Calculated properties

β-germanium nitride(0001) slab [P63/m], 4.6 Å thick film / PBE0@PBE / computed minimum vertical band gap 2.250 eV
In5GaSe6 [Cm] / r2SCAN+D3(BJ) / volume 28.7 Å3/atom
hafnium germanate(0 0 1) slab [I41/a], 10.5 Å thick film / GGA-PBEsol / ⟨d_NN⟩ 1.834 angstrom / vertical distance between the film's topmost and bottommost nuclei 9.647 angstrom / closest atom–atom distance 1.779 angstrom
hafnium silicate(1 1 0) slab [F-43m], 8.7 Å thick film / HSE06@PBE / EA 4.65 eV
HfWN2 [P-6m2], (11-20) surface, 5.9 Å film / GGA-PBEsol (remark: doubtful: it includes the strain energy of another functional's geometry) / E_surf 2.03 J/m²
ordered AlAs0.5Sb0.5(11-20) slab [P3m1], 6.3 Å thick film / PBE+D3 / EA 4.59 eV
fluorite-type platinum dialuminide(1 1 0) slab [Fm-3m], 12.6 Å thick film / GGA-PBE / work function φ 4.49 eV
Sc2AlGaO6 [R3] / GGA-PBE / m_e* 0.61 m_e